Calculated properties

r²SCAN+rVV10 with HSE06 band edges gives barium fluoride (111) on top of cubic lead titanate (110) a VBO (BaF2 − PbTiO3) of -3.29 eV and a CBO (BaF2 − PbTiO3) of 2.84 eV. r²SCAN+rVV10 with HSE06 band edges predicts that lithium bromide (100) on top of zinc oxide (11-20) has a VBO (LiBr − ZnO) of -0.0380 eV and a CBO (LiBr − ZnO) of 3.57 eV. r²SCAN+rVV10 with HSE06 band edges gives yttrium oxyfluoride (0001) on top of ceria(111) a VBO (YOF − CeO2) of 0.211 eV and a CBO (YOF − CeO2) of 3.39 eV. r²SCAN+rVV10 with HSE06 band edges predicts that Fm-3m SrCl2(111) on R-3c Ga2O3(0001) has a VBO (SrCl2 − Ga2O3) of 1.19 eV and a CBO (SrCl2 − Ga2O3) of 3.20 eV. r²SCAN+rVV10 with HSE06 band edges gives strontium titanate (110) on top of ruthenium diantimonide (110) a VBO (SrTiO3 − RuSb2) of -2.62 eV and a CBO (SrTiO3 − RuSb2) of 0.191 eV. r²SCAN+rVV10 with HSE06 band edges gives zinc selenide (110) on top of scandium(III) selenide (001) a VBO (ZnSe − Sc2Se3) of -0.364 eV and a CBO (ZnSe − Sc2Se3) of 0.728 eV. r²SCAN+rVV10 with HSE06 band edges gives P41212 SiO2(100) on F-43m ZnTe(110) a VBO (SiO2 − ZnTe) of -3.14 eV and a CBO (SiO2 − ZnTe) of 2.38 eV. r²SCAN+rVV10 with HSE06 band edges predicts that hexagonal molybdenum ditelluride (0001) on top of magnesium oxide (100) has a VBO (MoTe2 − MgO) of 1.22 eV and a CBO (MoTe2 − MgO) of -4.26 eV. r²SCAN+rVV10 with HSE06 band edges gives bismuth oxychloride (001) on top of calcium sulfide (100) a VBO (BiOCl − CaS) of -2.16 eV and a CBO (BiOCl − CaS) of -2.19 eV. r²SCAN+rVV10 with HSE06 band edges gives cubic zinc sulfide (110) on top of titanium dioxide (110) (P42/mnm), lattice match 2 a VBO (ZnS − TiO2) of 1.86 eV and a CBO (ZnS − TiO2) of 1.89 eV. r²SCAN+rVV10 with HSE06 band edges gives barium oxide (100) on top of germanium(100) a VBO (BaO − Ge) of -3.29 eV and a CBO (BaO − Ge) of -0.731 eV. r²SCAN+rVV10 with HSE06 band edges gives Pmc21 AlGaN2(100) [wurtzite (11-20)] on P63mc ZnO(11-20), fit 2 a VBO (AlGaN2 − ZnO) of 0.464 eV and a CBO (AlGaN2 − ZnO) of 2.33 eV. r²SCAN+rVV10 with HSE06 band edges predicts that aluminum nitride (0001)A on top of zinc oxide (0001)B, lattice match 4 has a VBO (AlN − ZnO) of 0.0595 eV and a CBO (AlN − ZnO) of 3.18 eV. In the lab, the interface of AlN with ZnO shows a valence band offset of 0.4 eV (in size, film, ZnO grown by plasma-enhanced MBE, XPS) and a conduction band offset of 3.29 eV (in size, XPS). r²SCAN+rVV10 with HSE06 band edges gives hexagonal cadmium sulfide (10-10) on top of indium monoselenide (0001) (P-6m2) a VBO (CdS − InSe) of -0.439 eV and a CBO (CdS − InSe) of 0.651 eV. r²SCAN+rVV10 with HSE06 band edges gives cubic cadmium sulfide (100) on top of indium phosphide (100), lattice match 2 a VBO (CdS − InP) of -0.592 eV and a CBO (CdS − InP) of 0.136 eV. Experiment gives the interface of CdS with InP a conduction band offset of 0.56 eV (in size, p-InP on N-CdS, C-V intercept). Experiment gives the interface of InP with CdS a valence band offset of 0.77 eV (InP's edge is the higher, (110) face, crystalline CdS on InP(110), photoemission). r²SCAN+rVV10 with HSE06 band edges predicts that cadmium chloride (0001) on top of AlGaAs2(112) [zincblende (110)] has a VBO (CdCl2 − AlGaAs2) of -3.38 eV and a CBO (CdCl2 − AlGaAs2) of -0.264 eV. r²SCAN+rVV10 with HSE06 band edges predicts that scandium(III) telluride (001) on top of rhombohedral barium titanate (11-20) has a VBO (Sc2Te3 − BaTiO3) of 3.11 eV and a CBO (Sc2Te3 − BaTiO3) of -0.223 eV. r²SCAN+rVV10 with HSE06 band edges predicts that lithium bromide (100) on top of HfGeTe4(010), lattice match 2 has a VBO (LiBr − HfGeTe4) of -2.23 eV and a CBO (LiBr − HfGeTe4) of 3.26 eV. r²SCAN+rVV10 with HSE06 band edges predicts that Cmcm InBr(111) on Immm CsS(011) has a VBO (InBr − CsS) of 0.231 eV and a CBO (InBr − CsS) of -1.17 eV. r²SCAN+rVV10 with HSE06 band edges predicts that Fm-3m SrF2(111) on P-3m1 HfS2(0001) has a VBO (SrF2 − HfS2) of -2.25 eV and a CBO (SrF2 − HfS2) of 4.98 eV. r²SCAN+rVV10 with HSE06 band edges gives SrZn2As2(0001) on top of cubic cadmium sulfide (111)A a VBO (SrZn2As2 − CdS) of 1.77 eV and a CBO (SrZn2As2 − CdS) of 0.749 eV. r²SCAN+rVV10 with HSE06 band edges predicts that P42/mnm SnO2(110) on Pnma GeS(100) has a VBO (SnO2 − GeS) of -2.95 eV and a CBO (SnO2 − GeS) of -1.78 eV. r²SCAN+rVV10 with HSE06 band edges predicts that barium hexafluorostannate (01-12) on top of aluminum fluoride (01-12) has a VBO (BaSnF6 − AlF3) of 0.823 eV and a CBO (BaSnF6 − AlF3) of -2.17 eV. r²SCAN+rVV10 with HSE06 band edges predicts that sodium bromide (100) on top of antimony selenide (100) has a VBO (NaBr − Sb2Se3) of -1.40 eV and a CBO (NaBr − Sb2Se3) of 2.59 eV.